First-principles data

| Compound | Symmetry | Case | Method | Result |
|---|---|---|---|---|
| Ga4TeSeS2 | P3m1 | +1% uniaxial strain along [1-100] | PET-OMAD-S+D3(BJ) (machine-learned potential) | lowest optical phonon at the zone centre (negative if imaginary) 30.73 cm⁻¹ |
| Mo2GaC MAX phase | #194 | - | PBE | density of states within about 0.2 eV of the Fermi level 0.557 states/eV per atom |